## bare TiN(100), reaction RuCpEt(CO)2 → Ru(C5H5)Et(CO)* + CO* (RuCpEt(CO)2 = dicarbonyl(cyclopentadienyl)(ethyl)ruthenium) at a full inhibitor layer of acetylacetone (enol) (bound by Hacac → C5H7O2* + ½ H2; 3.4 per nm²), less one molecule per cell,, 1.78 nm² cell
r2SCAN+rVV10 results
remark: not checked against measurements; its electronic state is in doubt
reaction energy (from the separated reactants to the adsorbed products): 0.80 eV

## clean W(110), reaction Ru(tmm)(CO)3 → C7H5O3Ru* + H* (by C-H scission; Ru(tmm)(CO)3 = tricarbonyl(trimethylenemethane)ruthenium) at a full inhibitor layer of butanethiol (bound by BuSH → C4H9S* + ½ H2; 6.1 per nm²), less one molecule per cell,, 1.48 nm² cell, gas at 10 Pa
transition-state theory on optB88-vdW//r2SCAN+rVV10 results
remark: not checked against measurements; the reference layer relaxed to a lower form; with estimated vibrations
Arrhenius activation energy of the reaction from the adsorbed state (250 °C): 1.71 eV
log10 of the rate constant of the reaction from the adsorbed state in s⁻¹ (250 °C): -6.2
log10 of the reverse rate constant in s⁻¹ (250 °C): 2.6
log10 of the reaction probability per collision (250 °C): -17.7

## clean Ru(0001), reaction C7H5O* + H2 → benzaldehyde + H* at a full inhibitor layer of benzaldehyde (bound by benzaldehyde → C7H5O* + ½ H2; 2.5 per nm²), 1.57 nm² cell
RPBE//r2SCAN+rVV10 results
remark: r2SCAN+rVV10 missed its lab check on layers' densities and losses; includes a rearrangement of the surface
activation barrier (from the adsorbed state): 0.10 eV

## amorphous HfO2 (6.7 OH/nm²) after the reaction Ru(dmbd)(CO)3 → Ru(dmbd)(CO)2* + CO, reaction Ru(dmbd)(CO)2* + H2 → Ru(dmbd)(CO)2(H2) (which leaves the surface), 1.19 nm² cell
r2SCAN+rVV10 results
remark: not checked against measurements; one patch of a glass that a learned potential made; the precursor's own reaction is doubtful
activation barrier (from the adsorbed state): 0.77 eV
reaction energy (from the separated reactants to the adsorbed products): 0.09 eV
desorption energy of the gaseous product: 0.86 eV

## methylated amorphous SiO2 (a model of SiOCH), with 2.8 Si-CH3 and 1.4 OH per nm², reaction O-H* + Cu(hfac)2 → O-Cu(hfac)* + Hhfac (Cu(hfac)2 = bis(hexafluoroacetylacetonato)copper), 2.90 nm² cell
HSE06-D3(BJ)//r2SCAN+rVV10 results
remark: not checked against measurements; one patch of a glass that a learned potential made; the slab may have a lower form
reaction energy (from the separated reactants to the separated products): 0.37 eV

## bare Cu(111), reaction Ru(tmm)(CO)3 → Ru(CO)3* + tmm* (Ru(tmm)(CO)3 = tricarbonyl(trimethylenemethane)ruthenium) at a full inhibitor layer of benzenethiol (bound by PhSH → C6H5S* + ½ H2; 5.4 per nm²), less one molecule per cell,, 1.48 nm² cell, gas at 10 Pa
transition-state theory on rev-vdW-DF2//r2SCAN+rVV10 results
remark: not checked against measurements; a lower path may exist; from a constrained structure, not a true saddle; includes a rearrangement of the surface; the final products' energy is unknown; the inhibitors move aside, over an unknown barrier; the top may be a constrained point on the way into the layer; with estimated vibrations
log10 of the net rate per site in s⁻¹, ignoring competing reactions (150 °C): -49.6
log10 of the net rate per site in s⁻¹, ignoring competing reactions (250 °C): -40.4
log10 of the net rate per site in s⁻¹, ignoring competing reactions (350 °C): -34.0